Simulation summary

Mo2VTiN4 in P-6m2 was studied in DFT (PBEsol), where its lowest q = 0 optical phonon frequency ν_opt (minus sign if imaginary) equals 139.2 cm-1. Y3Mg2Ca in P4/mmm was studied in DFT (PBEsol), where its lowest q = 0 optical phonon frequency ν_opt (minus sign if imaginary) equals 74.70 cm-1.